Task: estimate the r2SCAN+rVV10 result for RbMgScCl6 (P-31c, No. 163).
Answer: conduction-band effective mass 46.00 m₀

Q: What does r²SCAN give for YTaPd2Sn2 (Pmn21, No. 31)?
A: The conduction-band effective mass is 0.65 m₀.

Q: What does r2SCAN+rVV10 give for KSmGeSe4 (P21, No. 4)?
A: The conduction-band effective mass is 1.20 m₀.

Task: estimate the r2SCAN+rVV10 result for antimonyl bromide (SbOBr) (C2/m, No. 12).
Answer: conduction-band effective mass 0.45 m₀

Q: What does r2SCAN+rVV10 give for YBiO2I2 (P4mm, No. 99)?
A: The conduction-band effective mass is 0.28 m₀.

Q: What does r2SCAN+rVV10 give for KBSe4 (C2/c, No. 15)?
A: The conduction-band effective mass is 0.68 m₀.

Q: What does r²SCAN give for SrIn2SnO6 (R-3)?
A: The conduction-band effective mass is 0.35 m₀.

Task: estimate the r²SCAN result for villiaumite (sodium fluoride).
Answer: conduction-band effective mass 0.57 m₀

Task: estimate the r²SCAN result for KNdPdO3 (C2/m, No. 12).
Answer: conduction-band effective mass 0.53 m₀

Q: What does r2SCAN+U give for Rb3MoF7 (Cm, No. 8)?
A: The conduction-band effective mass is 9.30 m₀.

Q: What does r2SCAN+rVV10 give for 2H-lanthanum(II) bromide?
A: The conduction-band effective mass is 3.20 m₀.

Task: estimate the r²SCAN result for CuGaMo2O8 (C2/c, No. 15).
Answer: conduction-band effective mass 1.60 m₀

Q: What does r²SCAN give for CuHF3 (P21/c, No. 14)?
A: The conduction-band effective mass is 26.00 m₀.

Task: estimate the r2SCAN+rVV10 result for C20H44Li2N4 (P-1, No. 2).
Answer: conduction-band effective mass 2.80 m₀

Q: What does r2SCAN+rVV10 give for AgCu2TaSe4 (P-42m)?
A: The conduction-band effective mass is 1.10 m₀.

Q: What does r²SCAN give for Hg3O2Cl2 (P21/c, No. 14)?
A: The conduction-band effective mass is 0.28 m₀.

Task: estimate the r2SCAN+rVV10 result for RbLaSe2 (P63/mmc, No. 194).
Answer: conduction-band effective mass 0.69 m₀

Q: What does r2SCAN+rVV10 give for GeSiF6 (Fmmm)?
A: The conduction-band effective mass is 2.10 m₀.

Task: estimate the r²SCAN result for Zr3GeO8 (I-42m, No. 121).
Answer: conduction-band effective mass 1.50 m₀

Task: estimate the r2SCAN+rVV10 result for RbSbSiS4 (P21/m, No. 11).
Answer: conduction-band effective mass 0.61 m₀

Q: What does r2SCAN+rVV10 give for C7H9NO (P21/c, No. 14)?
A: The conduction-band effective mass is 2.80 m₀.

Q: What does r²SCAN give for KZrSnF7 (Pmna)?
A: The conduction-band effective mass is 12.00 m₀.

Task: estimate the r²SCAN result for KNa3Au2As2 (Pm, No. 6).
Answer: conduction-band effective mass 0.22 m₀

Task: estimate the r²SCAN result for Ba3Ge6O9N4 (P3, No. 143).
Answer: conduction-band effective mass 0.41 m₀